[DFT-PBEsol] Ta₄Pt in R-3m: DOS near EF (about ±0.2 eV) = 0.991 states/eV per atom, isotropic shear modulus μ (Hill approximation) = 65.75 GPa, E_VRH = 180.0 GPa, C11 = 320.9 GPa, C12 = 197.9 GPa, C13 = 164.4 GPa